We ran PBEsol on Sc3As2Se(010) [Immm] (10.8 Å film) and found that its density of states N(E) averaged over approximately EF ± 0.2 eV is 0.272 states/eV per atom.
When AgCuCdGeSe4 [C2] is calculated with PBEsol, the volume is 24.2 Å³/atom.
We ran r2SCAN+rVV10 on a Cl dopant on a S site (ClS) in Cu2GaAlS2Se2 [C2] (12.5% Cl) and found that its calculated largest eigenvalue gap in the neighborhood of the Fermi level is 0.472 eV and its calculated occupied-unoccupied gap is 0.311 eV.
We ran PBEsol on a Zr dopant on an Y site (ZrY) (next to 12 Y) in intermetallic CaY3 [P-6m2] (1 in 27) and found that its substitution energy is 0.30 eV.
We ran r2SCAN on a Se dopant on a Te site (SeTe) (4-fold site) in Pd3Te4 (palladium telluride) [C2/m] (1 in 16) and found that its unit-cell edge length a is 13.24 angstrom, its b lattice parameter is 4.165 angstrom, its unit cell dimension c is 6.964 angstrom, its ⟨dNN⟩ (dopant site, 4-fold coordination) is 2.619 angstrom and its relative change in volume per atom is -0.876 %.
We ran LDA on a 2D sheet of In2AlGaS3Se (remark: doubtful: it includes the strain energy of another functional's geometry) and found that its ΔE_mix vs. isostructural 2D In2Ga2S3Se and 2D In2Al2S3Se is 0.931 meV atom⁻¹.
We ran r2SCAN on intermetallic Y4RhAl [F-43m] and found that its unit-cell edge length a is 13.52 angstrom.
When AuInTe2 (gold indium telluride) [P21] is calculated with HISS, the calculated largest eigenvalue gap in the neighborhood of the Fermi level is 0.935 eV and the calculated occupied-unoccupied gap is 0.935 eV.
We ran HSE06 on the (10-10) surface of TiMoC2 [R-3m] (3.5 Å film) and found that its calculated bandgap energy is 0.00 eV.
When a neutral Ta vacancy defect (VTa) (14-fold site) in Zr2Ta3Si4 (zirconium tantalum silicide) [P21/c] (36-atom cell) is calculated with r2SCAN, the average outward relaxation of the first-neighbor shell around the defect is -0.014 angstrom and the max. displacement of host atoms is 0.105 angstrom.
When a S dopant on an As site (SAs) in Ga4PAs2Sb [P-4m2] (1 in 8) is calculated with vdW-DF-C09 (remark: doubtful: it includes the strain energy of another functional's geometry), the substitution energy is -0.19 eV.
When a (010) slab of Ca4AuSnN2 (calcium gold tin nitride) [Amm2] (3.5 Å film) is calculated with HSEsol, the calculated bandgap energy is 0.00 eV.
When Na substituting for La (site 1 of 2) in cubic La2O3 [Ia-3] (1 in 16) is calculated with PBEsol, the unit-cell edge length a is 11.27 angstrom, the ⟨dNN⟩ (dopant site, 6-fold coordination) is 2.585 angstrom and the relative change in volume per atom is -0.194 %.
We ran HSE12s on Au substituting for Cu (site 5 of 5) in NiCu8Al3 [C2] (1 in 32) and found that its density of states N(E) averaged over approximately EF ± 0.4 eV is 0.259 states/eV per atom.
We ran HISS on intermetallic Sc3PdGa2(101) [P4/mmm] (12.6 Å film) and found that its E_vac − EF is 3.50 eV.
When a neutral Cd-on-Zn antisite (site 6 of 7) in CdZn7S6Se2 [P3m1] (48-atom cell) is calculated with HSE06, the calculated largest eigenvalue gap in the neighborhood of the Fermi level is 2.381 eV and the calculated occupied-unoccupied gap is 2.381 eV.